{"compound": "ordered FeCo2In0.75Ga0.25", "space_group": "Pm-3m, #221", "method": "DFT-PBEsol", "theoretical band gap [eV]": 0.00}
{"compound": "ilmenite-type magnesium metagermanate", "space_group": "R-3, #148", "system": "Ni(Mg) center, 1-in-8 replacement", "method": "DFT (r2SCAN)", "threshold energy for strong absorption (10 per micrometer) [eV]": 5.103, "spectral reflectance at 589 nm [%]": 9.407, "index of refraction n for 589 nm light": 1.885, "k at 589 nm": 0.000, "index of refraction n for 193 nm light": 2.084, "k at 193 nm": 0.342}
{"compound": "Sc2Au2Zn3", "system": "(100) film, about 9 Å thick (on the ordered crystal's own axes), with Ag for the outermost Au", "method": "vdW-DF-C09", "E_vac − E_F [eV]": 3.19}
{"compound": "Au3Zr", "space_group": "Pmmn, #59", "system": "(100) slab, 12.0 Å thick film", "method": "DFT (r2SCAN)", "surface energy per unit area [J/m²]": 1.36}
{"compound": "CoLaAs2", "space_group": "P4/nmm, #129", "method": "DFT-PBEsol", "bulk modulus B_0 [GPa]": 97}
{"compound": "Al5PdRh4", "space_group": "P4/mmm, #123", "system": "V(Pd)^0 center, pure-element reservoirs, 40-atom supercell", "method": "r2SCAN+SOC", "remark": "doubtful: it includes the strain energy of another functional's geometry", "E_form [eV]": 1.73}
{"compound": "zircon-type gadolinium vanadate", "system": "(100) slab, 7.2 Å thick film", "method": "DFT-PBEsol", "largest local spin magnetic moment μ_spin [Bohr magnetons]": 6.855}
{"compound": "Ni3Mn2Si", "space_group": "P63/mmc, #194", "system": "Sn(Si) center, 1-in-6 replacement", "method": "DFT-PBEsol", "substitution energy [eV]": 1.88}
{"compound": "IrFe3Sc2", "space_group": "R-3m, #166", "system": "Sc(Ir)^0 center, simulation box of 24 atoms", "method": "DFT-PBEsol", "D(E) averaged from about 0.4 eV below to about 0.4 eV above E_F [states/eV per atom]": 0.889, "spin polarization near E_F [%]": -4.56, "M_tot per cell [Bohr magnetons]": 16.43, "largest local spin magnetic moment μ_spin [Bohr magnetons]": 1.817}
{"compound": "TiNb2Mo5", "space_group": "I4/mmm", "system": "Ta substituting for Ti, 1 in 4", "method": "DFT-PBEsol", "substitution energy [eV]": -0.13}
{"compound": "Cu5Ag", "space_group": "P4/mmm, #123", "method": "DFT (r2SCAN)", "D(E) averaged from about 0.4 eV below to about 0.4 eV above E_F [states/eV per atom]": 0.281}
{"compound": "BaSiTe3", "space_group": "P-1, #2", "system": "(010) slab, 7.7 Å thick film", "method": "PBEsol+D3(BJ)", "remark": "doubtful: it includes the strain energy of another functional's geometry", "surface energy per unit area [J/m²]": 0.45}